Simulation summary

compound  space group  system  method  remark  γ_surf [J/m2]
Mg₄Rh₅Ge (110)  P4/mmm, no. 123  film 6.5 angstroms in thickness  DFT-PBEsol  -  1.7
HfCu₂In (110)  Fm3̄m, no. 225  film 8.9 angstroms in thickness  DFT-HSE06  doubtful: it includes the strain energy of another functional's geometry  1.6
CsScS₂ (112̄0)  R3m, no. 160  film 5.7 angstroms in thickness  DFT (LDA)  doubtful: it includes the strain energy of another functional's geometry  0.6
Mg₂Au₂Ag (101)  P4/mbm, no. 127  film 11.9 angstroms in thickness  PBEsol+D3(BJ)  doubtful: it includes the strain energy of another functional's geometry  1.7
HfCoSi (010)  Pnma, no. 62  film 7.6 angstroms in thickness  vdW-DF2  -  2.0
AgCuS (silver copper sulfide)  Pnma, no. 62  (100) face, film 11.9 angstroms in thickness  PET-OMat-S (machine-learned potential)  -  0.6
TaRhNiCu (100)  I4̄m2, no. 119  film 7.6 angstroms in thickness  rMS-RPBEl  doubtful: it includes the strain energy of another functional's geometry  2.6
Sc2RuSn  P4/mmm  (110) surface, 4.5 Å film  DFT (LDA)  doubtful: it includes the strain energy of another functional's geometry  1.5